{"compound": "Hg1 S1 Te3 Zn3", "space_group": "P3m1", "system": "(11-20) surface plane, film thickness 8.5 Å", "method": "HSE12s", "remark": "doubtful: it includes the strain energy of another functional's geometry", "surface energy [J/m2]": 0.10}
{"compound": "Y5Ag", "space_group": "P4/mmm", "system": "(101) surface, 13.6 Å film", "method": "hybrid DFT (HSE06)", "computed band gap [eV]": 0.00}
{"compound": "La2 N2 Pt1", "space_group": "I4/mmm", "system": "(110) surface plane, film thickness 10.5 Å", "method": "optB88-vdW", "remark": "doubtful: it includes the strain energy of another functional's geometry", "surface energy [J/m2]": 1.01}
{"compound": "Sc2Zr2Se3S3", "space_group": "Pm", "method": "DFT (PBEsol)", "longitudinal speed of sound in a polycrystal [km/s]": 4.585, "transverse speed of sound in a polycrystal [km/s]": 2.848, "elastic Debye temperature [K]": 332.9}
{"compound": "Ca2 Ga1 Si1", "space_group": "Amm2", "system": "(010) surface plane, film thickness 13.2 Å", "method": "DFT (PBEsol)", "density of states within about 0.2 eV of the Fermi level [states/eV per atom]": 0.479}
{"compound": "N1 Sc2 Sn1 Ti1", "space_group": "P4/mmm", "system": "La_Sc, 1 out of 12", "method": "DFT (LDA)", "density of states within about 0.4 eV of the Fermi level [states/eV per atom]": 0.830}
{"compound": "Mo1 O6 V2", "space_group": "P4_2/mnm", "system": "(100) surface plane, film thickness 4.7 Å", "method": "r2SCAN+rVV10", "remark": "doubtful: the gap is so narrow that the bands may be crossed or inverted", "computed smallest direct gap [eV]": 0.423}
{"compound": "Bi1 Se1 Y1", "space_group": "P4/nmm", "system": "(100) surface plane, film thickness 8.4 Å", "method": "AM05", "computed band gap [eV]": 0.51}
{"compound": "Hf5 Zn3", "space_group": "P4/mmm", "system": "V_Hf^{0} (14-fold site), Hf-rich environment, 32 atoms per supercell", "method": "DFT (r2SCAN)", "defect formation energy [eV]": 1.98}
{"compound": "Nb3WCr8", "space_group": "P3m1", "system": "Zr substituting for Nb (next to 12 Cr, 3 Nb and 1 W), 1 in 9", "method": "DFT (PBEsol)", "substitution energy [eV]": 0.02}
{"compound": "Fe3 Ni2 Pd4", "space_group": "C2/m", "method": "DFT (PBEsol)", "volume [Å³/atom]": 12.8}
{"compound": "ordered Sr0.5Ca0.5N2", "space_group": "C2", "system": "Ba_Sr, 1 out of 4", "method": "hybrid DFT (HSE06)", "density of states within about 0.4 eV of the Fermi level [states/eV per atom]": 0.351}
{"compound": "Ni6 S2 Si1", "space_group": "I4mm", "system": "(100) surface plane, film thickness 5.2 Å", "method": "HISS", "density of states within about 0.2 eV of the Fermi level [states/eV per atom]": 0.331}
{"compound": "Pt2 Rh1 Ru3", "space_group": "P3m1", "method": "DFT (PBEsol)", "elastic constant C33 [GPa]": 515.3, "elastic constant C44 [GPa]": 60.33, "Poisson's ratio (Hill average)": 0.340, "longitudinal speed of sound in a polycrystal [km/s]": 5.401, "transverse speed of sound in a polycrystal [km/s]": 2.662, "elastic Debye temperature [K]": 369.5}
{"compound": "Co3 Ni4 W1", "space_group": "I4/mmm", "system": "Mn_Co (next to 4 Co and 8 Ni), 1 out of 12", "method": "DFT (r2SCAN)", "substitution energy [eV]": -0.55}
{"compound": "LaInOSe2", "space_group": "P4/nmm", "system": "(100) surface, 6.1 Å film", "method": "DFT (r2SCAN)", "ionization energy [eV]": 4.38}